crystal, space group, case, functional, remark, result
glassy LaAlO3, -, "one Ar atom, most favorable site in one cell, center to nearest glass atom 2.21 Å before insertion, shortest contact after insertion 2.76 Å for Ar–O, no thermal motion", r2SCAN+rVV10, a learned potential made the glass; bonds of the glass change, atoms-in-molecules (AIM) charge on argon -0.04 e; greatest distance moved by any atom of the glass 0.98 Å; E_strain (glass) 0.53 eV; residual strain energy E_strain after removing the gas 0.04 eV
glassy ZrSiO4, -, "one Ar atom, most favorable site in one cell, center to nearest glass atom 2.8 Å before insertion, shortest contact after insertion 2.91 Å for Ar–O, no thermal motion", r2SCAN+rVV10, a learned potential made the glass, atoms-in-molecules (AIM) charge on argon -0.01 e; greatest distance moved by any atom of the glass 0.12 Å; E_strain (glass) 0.04 eV
cubic zirconium nitride, "Fm-3m, #225", "Ar interstitial, stablest site, Ar sits on N site and the ousted N moves off-lattice, Ar surrounded by 4 N and 6 Zr atoms, host N shifted off lattice sites", r2SCAN, -, partial charge on argon from Bader analysis -0.29 e; Ar Bader volume 14.2 Å³
one argon atom introduced into the amorphous TiN structure, -, "in one cell, at the most stable site, with nearby atoms Ti 2.68, Ti 2.71, N 2.76, N 2.77, Ti 2.82, Ti 2.89, N 2.93, N 2.94, N 3.06, N 3.07, Ti 3.23, Ti 3.36, Ti 3.37 Å away", r2SCAN, "a most stable site has a host atom moved to another place, and a lower one may have been missed; a learned potential made the glass", Ar net atomic charge (Bader partitioning) -0.15 e; estimated argon partial volume v_Ar 9.0 Å³; maximum host-atom displacement (N atom) 4.75 Å
Ti2AlC, P63/mmc, "interstitial Ar, most stable site, Ar next to 2 Ti and 3 Al, host Al displaced off the lattice sites", r2SCAN, -, partial charge on argon from Bader analysis -0.43 e; Ar Bader volume 17.4 Å³
glassy As2Se3, -, "one Ar atom, most favorable site in one cell, center to nearest glass atom 2.83 Å before insertion, shortest contact after insertion 3.26 Å for Ar–Se, no thermal motion", r2SCAN+rVV10, a learned potential made the glass, atoms-in-molecules (AIM) charge on argon -0.04 e; greatest distance moved by any atom of the glass 0.45 Å; E_strain (glass) 0.10 eV
glassy InGaZnO4, -, "one Ar atom, most favorable site in one cell, center to nearest glass atom 1.12 Å before insertion, shortest contact after insertion 2.69 Å for Ar–O, no thermal motion", r2SCAN+rVV10, a learned potential made the glass; bonds of the glass change, atoms-in-molecules (AIM) charge on argon -0.02 e; greatest distance moved by any atom of the glass 1.88 Å; E_strain (glass) 0.80 eV; residual strain energy E_strain after removing the gas 0.46 eV